Cl substituting for Sc at the Al3Sc(111)/Ti-terminated TiN(111) coincidence interface, solute replacing Sc, d = 0.5 Å from the interface plane, solute density 1/0.87 nm⁻², coincidence cell 1:4, twist 0°, ε(TiN) = -3.4%, -3.4%
functional: DFT-r2SCAN
remark: not checked against measurements; an idealized interface, with no sites tried inside the TiN
E_seg vs. substitutional solute in bulk Al3Sc (E_seg < 0: segregation favored): -2.08 eV